With DD-PBE0 on HSE06 geometries, we obtain for F on O's site next to Ti on Hf's site in monoclinic HfO2 in P21/c (charge -1, spin 1, on the O site with 3 Hf at a mean 2.08 Å, about C1 symmetry, nucleus: F with 2 Hf at 2.10 to 2.22 Å and 1 Ti at 2.22 Å, part of the defect, 2.22 Å from the atom with the most spin) an isotropic ¹⁹F hyperfine coupling a of -0.14 MHz, an axial ¹⁹F hyperfine coupling b (A∥ = a + 2b) of 5.45 MHz and a net spin on the atom (in its Voronoi cell) of 0.039 electrons.